w-aluminium nitride, substitutional manganese impurity at the aluminum site, charge 0, spin 2, about C3v symmetry, nucleus: Al with 4 N at 1.86 to 1.90 Å, 3.13 Å from the atom with the most spin, mean of 6 alike; DD-PBE0 on HSE06 geometries (remark: the isotropic part lacks core polarization); isotropic component of the aluminum-27 hyperfine interaction: 4.49 MHz; ²⁷Al dipolar hyperfine coupling b (A_∥ = a_iso + 2b): 0.68 MHz